Task: estimate the r2SCAN with HSE06 band edges result for La on Ba's site in Ba2Si3O8 in P21 (site 2a at 0.08 0 0.11) (remark: further charges may be stable).
Answer: unpaired-spin count for q = +1 0.00 and unpaired-spin count for q = 0 1

Q: What does r2SCAN with HSE06 band edges give for Va(Ge) in Mg2Ge3O8 in C2/m (Wyckoff position 2a (0, 0, 0))?
A: The unpaired-spin count for q = -3 is 1 and the unpaired-spin count for q = -4 is 0.00.